First-principles data

Cd₄Mg₂S₃Se₂Te (Cm, No. 8)
functional: PBEsol
V/N: 26.7 Å³ per atom

K₂O₆TaZr (Fm3̄m, No. 225), neutral vacancy on the potassium sublattice, 30 atoms/cell
functional: r2SCAN
average nearest-neighbor outward relaxation at the defect site: 0.032 angstrom
maximum host-atom displacement Δr_max: 0.049 angstrom